First-principles data

According to r2SCAN meta-GGA, EuDyCuS3 (Pnma) (remark: 4f moments left out; the magnetic order is undecided) has a net spin moment of 1.17 Bohr magnetons per atom. According to r2SCAN meta-GGA, α-PbSnF4 (P4/nmm) has a crystallographic density Dx of 6.84 g/cm^3 and an atomisation energy per atom of 4.09 eV atom⁻¹. In experiments on it, the density is 6.57 g/cm³ (tetragonal, X-ray density).